Calculated properties

Task: estimate the DD-r²SCAN result for interstitial Br diffusion in zinc-blende Si0.5Ge0.5 (an ordered alloy, path: the lowest for long-range travel, charge +1) (remark: a rival form or path lies close; an unconfirmed saddle; not checked against measurements).
Answer: migration volume ΔVm = ∂Em/∂P 3.8 Å^3, rate of change of the diffusion barrier with equibiaxial tensile strain in the (001) plane, lowest value over orientations -70 meV/%, maximum ∂Em/∂ε_biax over orientations, (001) plane, tensile strain positive 61 meV/%, lowest (signed) strain coefficient of the migration energy among orientations, under uniaxial tension along [110] -54 meV/% and maximum strain derivative of the migration barrier over orientations, uniaxial stress along [110] (tensile strain positive) 66 meV/%

Task: estimate the DD-r²SCAN result for interstitial As diffusion in elemental silicon (Si) (path: the lowest for long-range travel, charge -1) (remark: the same calculation in r2SCAN missed its lab check).
Answer: migration volume ΔVm = ∂Em/∂P 1.3 Å^3, rate of change of the diffusion barrier with equibiaxial tensile strain in the (001) plane, lowest value over orientations -116 meV/%, maximum ∂Em/∂ε_biax over orientations, (001) plane, tensile strain positive 201 meV/%, lowest (signed) strain coefficient of the migration energy among orientations, under uniaxial tension along [110] -58 meV/% and maximum strain derivative of the migration barrier over orientations, uniaxial stress along [110] (tensile strain positive) 112 meV/%